wurtzite zinc oxide, nitrogen at the oxygen position, charge 0, spin 1/2, about Cs symmetry, nucleus: Zn with 3 O at 1.95 to 1.99 Å and 1 N at 1.98 Å, 1.98 Å from the atom with the most spin, mean of 2 alike by DD-PBE0 on HSE06 geometries (remark: its structure isn't quite that of the measured centre; the isotropic part lacks core polarization) → ⁶⁷Zn Fermi contact parameter a -4.20 MHz, axial component (A∥ − A_iso)/2 of the ⁶⁷Zn hyperfine tensor 5.38 MHz